Computed values

1. CH7B3O (P-1, triclinic): rVV10 calculated smallest direct gap 4.168 eV